Simulation summary

formula	space group	system	method	calculated band gap E_g [eV]	lab value
monoclinic Cd3TeS2	C2	-	HSE06	1.4	-
hexagonal ScInSe2	P6_3/mmc	biaxially strained by +2% in the (0001) plane	B1WC	0.7	-
orthorhombic Hf2ZrTiO8	Cmm2	biaxially strained by +2.4% in the (001) plane	LDA	2.5	-
tetragonal InAl5	P4/mmm	-	HSE06	0.0	-
seifertite (SiO2)	-	-	GW (G0W0 from PBE)	8.3	SiO2 (hexagonal, P3121): band gap = 8.9 eV (direct)
tetragonal NaInTe2	I-42d	-	r²SCANh	2.3	-
monoclinic Ca4PCl5	C2/m	+2% uniaxial deformation along [100], cell otherwise fixed	DD-PBE0	3.9	-
triclinic Mg4Cd2Te3S3	P1	-	HSE06	2.5	-